First-principles data

HSE06-D3(BJ)//r²SCAN+rVV10 predicts that the etch step (*O)SiF3 + HF(g) + MeOH(g) → *OH + CH3OH(g) + SiF4(g) (HF breaking the last Si-O back bond, with MeOH as the proton's relay; once the site has reacted with 2 HF) on amorphous SiO2 with 4.1 OH per nm² (at the Si that starts bonded to F at 1.56, F at 1.57, F at 1.57 and O at 1.60 Å, whose 1.60 Å bond breaks, 1.45 nm² cell) (remark: r2SCAN+rVV10 missed its lab check on barriers; a higher saddle may lie on the way; a lower path may exist; one patch of a glass that a learned potential made; one site of one small amorphous model; the saddle covers only a later part of the step; the saddle covers only part of the step; the surface is metastable, as it has a lower form) has a reverse barrier from an intermediate of 0.57 eV.